First-principles data

trigonal Cu3NO4 (space group P-3m1, #164) by r²SCAN+D3(BJ) -> density ρ 5.665 g/cc, mean nearest-neighbour distance 1.616 Å, unit-cell parameter a 5.987 Å, unit-cell parameter c 5.074 Å, average distance from the N site to its 4 nearest neighbors 1.390 Å
NiPd3InSn (space group P3m1) by r²SCAN -> density ρ 10.48 g/cc, mean nearest-neighbour distance 2.649 Å, unit-cell parameter a 4.502 Å, unit-cell parameter c 5.519 Å, average distance from the Sn site to its 11 nearest neighbors 2.815 Å
TaMo15 (space group Pm-3m), +1% biaxial strain in the (001) plane by r²SCAN -> density ρ 10.52 g/cc, mean nearest-neighbour distance 2.740 Å, smallest first-neighbour distance of tantalum 2.765 Å, longest Ta bond length in the first coordination shell 2.765 Å, perpendicular strain ε⊥ along the (001) normal -0.554 %
tetragonal GeMg4O5 (space group I4/mmm, #139) by r²SCAN -> density ρ 4.057 g/cc, mean nearest-neighbour distance 2.084 Å, unit-cell parameter a 3.064 Å, unit-cell parameter c 21.79 Å, average distance from the Ge site to its 6 nearest neighbors 2.234 Å
CsIBr2 (space group P63/mmc) by GGA-PBEsol -> density ρ 2.946 g/cc, mean nearest-neighbour distance 2.934 Å, unit-cell parameter a 5.914 Å, unit-cell parameter c 15.61 Å, average distance from the Cs site to its 6 nearest neighbors 3.618 Å [measured: CsIBr2 (phase not stated): density 4.25 g/cm³ (orthorhombic)]
monoclinic KBe4As2P (space group C2/m, #12) by HSE06 -> density ρ 3.199 g/cc, mean nearest-neighbour distance 2.336 Å, unit-cell parameter a 6.480 Å, lattice parameter b 3.739 Å, unit-cell parameter c 11.18 Å, conventional-cell β 101.1 degrees
tetragonal MgMnCu4Al2 (space group P4/mmm, #123) by r²SCAN (remark: not the ground state) -> density ρ 6.021 g/cc, mean nearest-neighbour distance 2.575 Å, unit-cell parameter a 4.260 Å, unit-cell parameter c 5.888 Å, mean distance between the Al site and its first-shell neighbors 2.698 Å
1T-TaS2 by r²SCAN+D3(BJ) -> density ρ 7.021 g/cc, mean nearest-neighbour distance 2.465 Å, unit-cell parameter a 3.364 Å, unit-cell parameter c 5.915 Å, average distance from the Ta site to its 6 nearest neighbors 2.465 Å [measured: density 7.1 g/cm³ (1s, pycnometry), a = 3.35, c = 5.9 Å (1T)]
orthorhombic CSi5 (space group C222, #21) by r²SCAN -> density ρ 2.582 g/cc, mean nearest-neighbour distance 2.101 Å, unit-cell parameter a 5.060 Å, lattice parameter b 15.15 Å, unit-cell parameter c 5.117 Å, average distance from the C site to its 4 nearest neighbors 1.997 Å
tetragonal Mn2Rh5Cu (space group I4/mmm, #139) by GGA-PBEsol (remark: not the ground state) -> density ρ 10.96 g/cc, mean nearest-neighbour distance 2.633 Å, unit-cell parameter a 5.314 Å, unit-cell parameter c 7.380 Å, average distance from the Mn site to its 12 nearest neighbors 2.641 Å
monoclinic Sb2PTe3 (space group Cm, #8), +0.5% uniaxial strain along [001] by r²SCAN+D3(BJ) (remark: doubtful: the cells may differ in a second way, such as a distortion that only some of them made, so their differences needn't come from the stated change) -> density ρ 6.044 g/cc, mean nearest-neighbour distance 2.773 Å, smallest first-neighbour distance of phosphorus 2.524 Å, longest P bond length in the first coordination shell 3.582 Å, mean transverse strain ε_trans -0.377 %
tetragonal Zn2ScPd3 (space group P4/mmm, #123) by GGA-PBEsol -> density ρ 9.169 g/cc, mean nearest-neighbour distance 2.680 Å, unit-cell parameter a 3.225 Å, unit-cell parameter c 8.621 Å, average distance from the Zn site to its 14 nearest neighbors 2.852 Å
AuCu (space group Pm-3m), +1.2% biaxial strain in the (001) plane by r²SCAN -> density ρ 14.90 g/cc, mean nearest-neighbour distance 2.662 Å, smallest first-neighbour distance of gold 2.662 Å, longest Au bond length in the first coordination shell 2.662 Å, perpendicular strain ε⊥ along the (001) normal -2.419 % [measured: unstrained AuCu (tetra-auricupride, P4/mmm): density 15.03 g/cm³]
monoclinic Ba5Hg (space group C2/m, #12) by r²SCAN -> density ρ 4.466 g/cc, mean nearest-neighbour distance 3.693 Å, unit-cell parameter a 15.30 Å, lattice parameter b 4.322 Å, unit-cell parameter c 10.97 Å, conventional-cell β 114.6 degrees
ZrNbInC (space group P-3m1) by r²SCAN -> density ρ 7.568 g/cc, mean nearest-neighbour distance 2.447 Å, unit-cell parameter a 3.274 Å, unit-cell parameter c 14.70 Å, average distance from the Zr site to its 3 nearest neighbors 2.274 Å
Na5InF8 (space group I-4) by HSE06 -> density ρ 3.826 g/cc, mean nearest-neighbour distance 2.212 Å, unit-cell parameter a 6.937 Å, unit-cell parameter c 6.886 Å, shortest interatomic distance involving In 2.125 Å
tetragonal MgBi2O6 (space group P-421m, #113) by r²SCAN -> density ρ 7.578 g/cc, mean nearest-neighbour distance 2.060 Å, unit-cell parameter a 4.901 Å, unit-cell parameter c 9.820 Å
Ba2Sr2SnS5 (space group P1), P1 order with 50% unlike pairs by GGA-PBEsol -> density ρ 4.267 g/cc, mean nearest-neighbour distance 2.916 Å, unit-cell parameter a 7.453 Å, lattice parameter b 7.465 Å, unit-cell parameter c 11.42 Å
Cs3NbO2S2 (space group Imm2) by GGA-PBEsol -> density ρ 3.469 g/cc, mean nearest-neighbour distance 2.406 Å, unit-cell parameter a 6.612 Å, lattice parameter b 10.85 Å, unit-cell parameter c 7.844 Å, average distance from the Nb site to its 2 nearest neighbors 1.791 Å
cubic ReO3 (space group Pm-3m, #221) by r²SCAN -> density ρ 7.286 g/cc, mean nearest-neighbour distance 1.883 Å, unit-cell parameter a 3.765 Å, average distance from the Re site to its 6 nearest neighbors 1.883 Å [measured: density 7.424 g/cm³ (cubic, 293 K, X-ray density), a = 3.742 Å (ReO3 type, simple cubic)]
Zr2SeS (space group Aem2) by GGA-PBEsol -> density ρ 6.594 g/cc, mean nearest-neighbour distance 2.627 Å, unit-cell parameter a 7.267 Å, lattice parameter b 7.205 Å, unit-cell parameter c 11.29 Å
Mg2MnIBr5 (space group Cm), spins alternating (110) planes by r²SCAN+rVV10 -> density ρ 4.144 g/cc, mean nearest-neighbour distance 2.684 Å
monoclinic Co3AuIn5Sn3 (space group Cm, #8) by r²SCAN -> density ρ 8.861 g/cc, mean nearest-neighbour distance 2.673 Å, unit-cell parameter a 8.831 Å, lattice parameter b 8.870 Å, unit-cell parameter c 7.616 Å, conventional-cell β 125.0 degrees
rhombohedral AgTmSe2 (space group R-3m, #166) by GGA-PBEsol -> density ρ 8.041 g/cc, mean nearest-neighbour distance 2.822 Å, unit-cell parameter a 4.123 Å, unit-cell parameter c 18.30 Å, average distance from the Ag site to its 6 nearest neighbors 2.816 Å [measured: AgTmSe2 (orthorhombic, AgErSe2 type, P212121): density 7.35 g/cm³ (X-ray density)]